According to r2SCAN+rVV10, Te17Se12(010) (space group P1) has a γ_surf of 0.23 J/m2. At the r²SCAN level, SrInN (space group P4/nmm) shows a K_0 of 64 GPa. At the r2SCAN+rVV10 level, Li6CaCl8 (space group Fm-3m) shows an atomic volume of 18.6 A^3/atom. At the r2SCAN+rVV10 level, RbLi2AsSe4 (space group I-42m) shows a ρ of 3.86 g/cm3, a decomposition energy (negative if stable) of 9 meV atom⁻¹ and an atomisation energy per atom of 3.13 eV per atom. At the r²SCAN level, rh-In2O3(0001) (remark: on (0001), with the saddle 0.78 eV below the gas) shows an activation energy for H2O dissociation from the gas phase (this run's DFT functional) of 0.00 eV. At the r²SCAN level, Nb6Mo5Os(100) (space group Immm) shows a workfunction of 4.48 eV. According to r²SCAN, Cl in an interstitial position (Cl(i)) in Zr5O2N5 (space group C2/m) (remark: with one O atom pushed out of its site) has a lattice volume expansion due to a single chlorine interstitial of 18.4 Å³. According to r2SCAN+D4, Sb2Te3 (space group P-3m1) has a ΔH_f of -0.13 eV per atom. Experimentally, Sb2Te3 (rhombohedral, R-3m) has a formation enthalpy of -56.5 kJ/mol (298 K). According to r²SCAN, Mn2Al3Si2(001) (space group Cm) (remark: on the first side of (001), next to Al and Mn) has an energy barrier for N2 dissociation from the molecularly adsorbed state (r²SCAN) of 1.04 eV. At the r²SCAN level, CaAu11Al (space group C2/m) shows a ρ of 15.22 g/cm3, a decomposition energy (negative if stable) of 16 meV atom⁻¹, an atomisation energy per atom of 3.58 eV per atom and an electronic DOS g(E_F) of 0.27 per eV per atom. According to r²SCAN, CaGa2P2 (space group P63/mmc) has a ΔH_f of -0.81 eV per atom. At the r²SCAN level, interstitial F in Zr5N6 (space group C2/m) shows a binding energy of a single interstitial F atom of 1.94 eV, a lattice volume expansion due to a single fluorine interstitial of 10.5 Å³ and a net cell magnetic moment change ΔM for one added F atom of 0.00 μ_B. At the r²SCAN level, DyAl2Si2 (space group P-3m1) (remark: 4f moments left out) shows a magnetic moment per atom of 0.00 Bohr magnetons per atom. At the HSE06 level, TiNbSbO6 (space group Cc) shows a computed band gap of 3.49 eV. At the r²SCAN level, LiCd2GaTe4 (space group I-4) shows an ion-clamped dielectric constant (r²SCAN) of 7.15. According to r2SCANh, Sr24W7SbO48 (space group P-1) has a ρ of 6.22 g/cm3 and a decomposition energy (negative if stable) of 10 meV atom⁻¹.